| Crystal | Space group | Method | ΔEf [eV per atom] |
|---|---|---|---|
| rubidium stannate | Cmcm | HSE | -1.57 |
| IrAuGa | P4mm | r²SCAN | -0.15 |